Calculated properties

We ran MACE-MPA-0 (machine-learned potential) on ordered TiMnCoSn0.25Ge0.75 (P-43m, #215) and found that its transverse speed of sound in a polycrystal is 3.285 km/s and its elastic Debye temperature is 463.7 K.
When V2TaN3 (R32, #155) is calculated with DFT (r2SCAN), the transverse speed of sound in a polycrystal is 5.135 km/s and the elastic Debye temperature is 802.4 K.
When ordered Ba0.5Sr0.5AgAuSnSe4 (P2, #3) is calculated with PET-OMat-S (machine-learned potential), the transverse speed of sound in a polycrystal is 1.033 km/s and the elastic Debye temperature is 112.7 K.
We ran MACE-MPA-0+D3(BJ) (machine-learned potential) on MgZn3Ge2Si2O12 (P1) and found that its transverse speed of sound in a polycrystal is 2.950 km/s and its elastic Debye temperature is 433.8 K.
We ran DFT (r2SCAN) on GaNi5FeMn (Amm2, #38) (remark: doubtful) and found that its transverse speed of sound in a polycrystal is 2.804 km/s and its elastic Debye temperature is 415.2 K.
We ran DFT (r2SCAN) on Hf5TiPdSb (Pmm2) and found that its transverse speed of sound in a polycrystal is 2.192 km/s and its elastic Debye temperature is 268.5 K.
We ran PET-MAD-S 1.6 (machine-learned potential) on Ca2Ag2Al5Ga (Amm2) and found that its transverse speed of sound in a polycrystal is 2.944 km/s and its elastic Debye temperature is 357.9 K.
We ran Stillinger-Weber (force field) on Zn3Hg3Se2S2Te2 (Cm, #8) and found that its transverse speed of sound in a polycrystal is 1.918 km/s and its elastic Debye temperature is 215.6 K.
We ran DFT (PBEsol) on Ni4PtCo4 (I4/mmm, #139) and found that its transverse speed of sound in a polycrystal is 3.201 km/s and its elastic Debye temperature is 478.7 K.
We ran DFT (r2SCAN) on InAl3P3As (Pm) and found that its transverse speed of sound in a polycrystal is 3.615 km/s and its elastic Debye temperature is 425.6 K.
We ran DFT (PBEsol) on Pt4Ni5 (I4/mmm) and found that its transverse speed of sound in a polycrystal is 2.502 km/s and its elastic Debye temperature is 358.8 K.
When AgAlSiTe3Se (P1) is calculated with MACE-MPA-0 (machine-learned potential), the transverse speed of sound in a polycrystal is 1.775 km/s and the elastic Debye temperature is 188.7 K.
When ordered Cd0.5Hg0.5Te0.125S0.875 (P1, #1) is calculated with PET-OMat-S (machine-learned potential), the transverse speed of sound in a polycrystal is 1.601 km/s and the elastic Debye temperature is 177.2 K.
We ran PET-MAD-S 1.6 (machine-learned potential) on BiMg6SbN (F-43m, #216) and found that its transverse speed of sound in a polycrystal is 2.179 km/s and its elastic Debye temperature is 268.3 K.
We ran PET-OMat-S (machine-learned potential) on ordered BaMnRhAs1.5P0.5 (C2, #5) and found that its transverse speed of sound in a polycrystal is 2.171 km/s and its elastic Debye temperature is 259.0 K.
We ran PET-OMAD-S (machine-learned potential) on ordered Cd0.2Hg0.2Mg0.5Zn0.1Se (Pm, #6) and found that its transverse speed of sound in a polycrystal is 1.665 km/s and its elastic Debye temperature is 187.0 K.
We ran DFT (PBEsol) on AgNb3 (Fm-3m, #225) and found that its transverse speed of sound in a polycrystal is 2.008 km/s and its elastic Debye temperature is 261.6 K.
We ran MACE-MPA-0 (machine-learned potential) on TaTi2Fe (Ama2) (remark: doubtful: it relaxed to a cell whose proportions differ from the given one's by over 8%) and found that its transverse speed of sound in a polycrystal is 1.944 km/s and its elastic Debye temperature is 263.0 K.
We ran DFT (PBEsol) on PtCo4 (I4/m, #87) and found that its transverse speed of sound in a polycrystal is 2.901 km/s and its elastic Debye temperature is 428.5 K.
When NiRu2IrLa2 (C2/m, #12) is calculated with SevenNet-l3i5 (machine-learned potential), the transverse speed of sound in a polycrystal is 1.673 km/s and the elastic Debye temperature is 211.9 K.
When Zn6Se4TeS (C222, #21) is calculated with PET-MAD-S 1.6 (machine-learned potential), the transverse speed of sound in a polycrystal is 2.383 km/s and the elastic Debye temperature is 277.9 K.
When Cd4O2TeSe (I-4, #82) is calculated with MACE-MPA-0 (machine-learned potential), the transverse speed of sound in a polycrystal is 1.567 km/s and the elastic Debye temperature is 184.1 K.
We ran PET-OMAD-S (machine-learned potential) on PbSnGe10S2Se10 (Cm, #8) and found that its transverse speed of sound in a polycrystal is 2.069 km/s and its elastic Debye temperature is 242.4 K.
When ordered Mg0.5Zn0.5GaAlO4 (Imm2, #44) is calculated with DFT (PBEsol), the transverse speed of sound in a polycrystal is 4.304 km/s and the elastic Debye temperature is 664.6 K.